We ran DFT-r2SCAN on tetragonal Rh₅Ni₄ in No. 139 and found that its net magnetic moment μ is 0.85 Bohr magnetons per atom.
When Fe2Te in P-3m1 is calculated with rVV10, the net magnetic moment μ is 1.21 Bohr magnetons per atom.
When tetragonal Cs₂UI₂Br₄ in No. 139 is calculated with AM05+U+SOC, the net magnetic moment μ is 0.16 Bohr magnetons per atom.
When cubic BaSrCrNbO₆ in No. 216 is calculated with DFT-HSE06 (remark: not the ground state), the net magnetic moment μ is 0.30 Bohr magnetons per atom.
We ran r2SCAN+rVV10 on orthorhombic SrCo₂O₃ in No. 65 and found that its net magnetic moment μ is 0.42 Bohr magnetons per atom.
When rhombohedral Co₃Zn (10-10) in No. 166 (6.5-Å-thick slab) is calculated with DFT-r2SCAN, the net magnetic moment μ is 1.37 Bohr magnetons per atom.
We ran DFT-PBEsol on the (10-10) surface of Sn2NiF6 in P-3 (5.1 Å film) and found that its net magnetic moment μ is 0.22 Bohr magnetons per atom.
When tetragonal NaPrTiO₄ in No. 129 is calculated with DFT-r2SCAN, the net magnetic moment μ is 0.29 Bohr magnetons per atom.